Simulation summary

Calculations on V(Cu)× in AuCu2GeTe4 [I-42m] (32-atom cell, chemical potentials of the pure elements) with LDA (remark: doubtful: it includes the strain energy of another functional's geometry) yield a defect formation energy of 0.82 eV.